First-principles data

* stannite SnCdCu$_{2}$Te$_{4}$, -0.8% uniaxial deformation along [001]: HSE06 V/N 30 A^3/atom
* VZrTa$_{10}$ (C2/m): PBEsol (remark: without LO-TO splitting) top zone-centre optical mode 192 1/cm
* Zn$_{4}$MgSe$_{4}$Te (Cm): PET-OMAD-S (machine-learned potential) V/N 24 A^3/atom
* Zn$_{3}$MgSe$_{4}$ (Pm): PET-OMat-S (machine-learned potential) polycrystalline shear modulus in the Voigt-Reuss-Hill approximation 23.08 GPa, E$_{Hill}$ 60.40 GPa, Poisson's ratio from the Hill-averaged bulk and shear moduli 0.309, longitudinal sound speed in the polycrystalline material 4.280 km s⁻¹, polycrystalline shear wave velocity 2.252 km s⁻¹, Debye temperature from elastic constants 258.3 K
* Be$_{3}$CdSe$_{3}$Te (R3m): HSE06 formation energy -0.7 eV/atom
* Sr$_{2}$CN$_{2}$F$_{2}$ (P$\bar{3}$m1), -0.5% uniaxial deformation along [1$\bar{1}$00]: HSE06 calculated band-gap energy 5.0 eV
* Zn$_{2}$Ca$_{2}$Sr (Cmmm): MACE-MPA-0 (machine-learned potential) lowest optical phonon frequency at Γ (imaginary shown as negative) 61.16 1/cm
* VCs$_{2}$OF$_{5}$ (I4mm): DD-RSH-CAM+SOC calculated band-gap energy 8.7 eV
* Na3In2GaO6 (P-31m), +2% uniaxial strain along [0001]: r2SCAN+rVV10+SOC ΔE vs. the undeformed cell 3.270 meV/atom, axial stress under uniaxial loading (tensile positive) 4.372 GPa
* Cu$_{4}$ScIn (F$\bar{4}$3m): PBEsol+SOC D(E) averaged from about 0.2 eV below to about 0.2 eV above E$_{F}$ 0.114 states/eV per atom
* Al$_{4}$CdSb$_{4}$S (R3m): HSE06 calculated direct gap E$_{g}$,dir 1.352 eV
* ZrSc$_{4}$Al (P4/mmm): PBEsol+SOC D(E) averaged from about 0.2 eV below to about 0.2 eV above E$_{F}$ 1.214 states/eV per atom
* Sr$_{3}$CaS$_{4}$ (P4/mmm): PBEsol elastic constant C$_{13}$ 19.45 GPa, elastic constant C$_{33}$ 126.3 GPa, elastic constant C$_{44}$ 27.49 GPa, Poisson's ratio from the Hill-averaged bulk and shear moduli 0.232, longitudinal sound speed in the polycrystalline material 5.421 km s⁻¹, polycrystalline shear wave velocity 3.204 km s⁻¹
* Y4SeS5 (P-1): PET-OMat-S (machine-learned potential) V/N 27 A^3/atom
* GaInPAs (Pmm2): r2SCAN+D4 V/N 24 A^3/atom
* Al$_{3}$PSb$_{2}$ (Pmm2): r²SCAN (remark: without LO-TO splitting) top zone-centre optical mode 407 1/cm